Task: estimate the HSE06 result for BaScGeF (P4/nmm, tetragonal).
Answer: calculated band gap 1.38 eV

Task: estimate the r2SCAN+rVV10 result for AlSiS (R$\bar{3}$m, rhombohedral) (biaxially strained by -0.75% in the (0001) plane).
Answer: calculated band gap 0.93 eV

Q: What does evGW0@r2SCAN give for Rb$_2$LiSb (F$\bar{4}$3m, cubic)?
A: The calculated band gap is 1.96 eV.

Q: What does r2SCAN+D3(BJ) give for ZnInAsSe (R3m, rhombohedral) (biaxially strained by -0.5% in the (0001) plane)?
A: The calculated band gap is 0.59 eV.

Task: estimate the HISS result for SiGe4C (P3m1) (at 6 GPa).
Answer: calculated band gap 0.00 eV

Task: estimate the HSE06 result for Sr$_4$Te$_3$ (R$\bar{3}$m, rhombohedral) (ε_[11$\bar{2}$0] = +1%, uniaxial).
Answer: calculated band gap 0.00 eV

Q: What does r2SCAN+SOC give for Nb$_3$Zn$_2$In (P4/mmm, tetragonal) (with the lattice vectors of Hf$_3$Zn$_2$In)?
A: The calculated band gap is 0.00 eV.

Q: What does LDA give for ordered ZnS$_{0.5}$Te$_{0.5}$ (P3m1, trigonal) (remark: doubtful: the gap is so narrow that the bands may be crossed or inverted)?
A: The calculated band gap is 0.06 eV.
In the lab, ZnS0.5Te0.5 (alloy) shows a band gap of 2.36 eV.

Task: estimate the AK13 result for Ba$_2$AlTaO$_6$ (barium aluminum tantalate) (Fm$\bar{3}$m, cubic) (ε_[001] = +0.5%, uniaxial).
Answer: calculated band gap 4.14 eV

Q: What does HSE06 give for MgY3Ga2 (P4/mmm)?
A: The calculated band gap is 0.00 eV.

Q: What does PBEsol give for Cd$_2$Si$_2$PSbAs$_2$ (C2, monoclinic) (ε_[010] = +2%, uniaxial)?
A: The calculated band gap is 0.47 eV.

Task: estimate the HSE06 result for Ba4RhAsBrCl (P2/m) (+1% uniaxial strain along [010]).
Answer: calculated band gap 1.21 eV

Q: What does r2SCAN give for Al2BAs3 (I-4m2) (on the lattice of Al2BP3)?
A: The calculated band gap is 0.87 eV.

Q: What does LDA give for MgZnSeS (P1, triclinic)?
A: The calculated band gap is 1.66 eV.

Task: estimate the HSE06 result for CsLaSe$_2$ (P$\bar{3}$m1, trigonal) (with the lattice vectors of CsYSe$_2$).
Answer: calculated band gap 2.72 eV

Q: What does HSE06 give for CsZn4BiAs2 (P4/mmm) (at 1 GPa) (remark: doubtful)?
A: The calculated band gap is 0.21 eV.